Calculated properties

At the DFT-HSE06 level, LaAuZn₂ (Cmcm, no. 63) (remark: doubtful: it includes the strain energy of another functional's geometry) shows an E_f of -0.56 eV per atom.
According to DFT-HSE06, Ba₂ZnSb₂ (Cmc2₁, no. 36) has an E_f of -0.99 eV per atom.
At the DFT (LDA) level, MgCd₂Zn₅O₈ (Pm, no. 6) (remark: doubtful: it includes the strain energy of another functional's geometry) shows an E_f of -1.68 eV per atom.
At the DFT-PBEsol level, CaPtAl₂ (R3m, no. 160) shows an E_f of -0.76 eV per atom.
According to SevenNet-l3i5 (machine-learned potential), Sr₄IrO₆ (R3̄c, no. 167) has an E_f of -2.26 eV per atom.
According to DFT-HSE06, Ca4GeTe4S (I4) has an E_f of -1.51 eV per atom.
According to SevenNet-l3i5 (machine-learned potential), RuRh₂Ga₃ (P3̄m1, no. 164) has an E_f of -0.60 eV per atom.
According to SCAN+rVV10, Zr2Sn (P4/nmm) (remark: doubtful: it includes the strain energy of another functional's geometry) has an E_f of -0.60 eV per atom.
At the r2SCAN+rVV10 level, Hf₂TiTe₆ (P3̄1m, no. 162) (remark: doubtful: it includes the strain energy of another functional's geometry) shows an E_f of -0.92 eV per atom.
According to DFT-HSE06, Ta₃VPt₈Ni₄ (I222, no. 23) (remark: doubtful: it includes the strain energy of another functional's geometry) has an E_f of -0.68 eV per atom.
At the DFT-r2SCAN level, Y₃Pt₂Si₃ (Cmcm, no. 63) shows an E_f of -1.21 eV per atom.
According to optB86b-vdW, SrIr₂SnSb (P4/nmm, no. 129) (remark: doubtful: it includes the strain energy of another functional's geometry) has an E_f of -0.50 eV per atom.
According to DFT (LDA), Cu2SiS3 (Imm2) (remark: doubtful: it includes the strain energy of another functional's geometry) has an E_f of -0.54 eV per atom.
According to DFT-r2SCAN, Sc₃Ru₂Cu (P4/mmm, no. 123) has an E_f of -0.55 eV per atom.
At the DFT-PBEsol level, Hf₂GaN (P6₃/mmc, no. 194) shows an E_f of -1.23 eV per atom.
At the DFT (LDA) level, Tl₃GaS₄ (I422, no. 97) shows an E_f of -0.21 eV per atom.